H-transfer step from adsorbed CH₃C(O)NCH to the Ru(10-15) surface, CH₃C(O)NCH* → CH₃C(O)NC* + H*; harmonic transition-state theory on optB88-vdW//rev-vdW-DF2 (remark: the same calculation in rev-vdW-DF2 missed its lab check on barriers); log10 of the forward rate constant in s⁻¹ (200 °C): 9.3; log10 of the forward rate constant in s⁻¹ (300 °C): 10.1; log10 of the forward rate constant in s⁻¹ (400 °C): 10.6; log10 of the backward rate constant in s⁻¹ (300 °C, per site at unit coverages): 5.7
the reaction cyclo[C(CH2)CHCHCHCHCH]* → cyclo[C(CH)CHCHCHCHCH]* + H* on Mo(110); harmonic transition-state theory on RPBE//rev-vdW-DF2; log10 of the forward rate constant in s⁻¹ (200 °C): 5.2; log10 of the forward rate constant in s⁻¹ (300 °C): 6.6; log10 of the forward rate constant in s⁻¹ (400 °C): 7.6; log10 of the backward rate constant in s⁻¹ (300 °C, per site at unit coverages): 5.4
Cl-transfer step from adsorbed RhCl₂ to the Rh(211) surface, RhCl₂* → RhCl* + Cl*; harmonic transition-state theory on r²SCAN+rVV10//rev-vdW-DF2 (remark: the same calculation in rev-vdW-DF2 missed its lab check on barriers; the slab's lower magnetic state isn't used); log10 of the forward rate constant in s⁻¹ (200 °C): 11.1; log10 of the forward rate constant in s⁻¹ (300 °C): 11.4; log10 of the forward rate constant in s⁻¹ (400 °C): 11.5; log10 of the backward rate constant in s⁻¹ (300 °C, per site at unit coverages): 8.3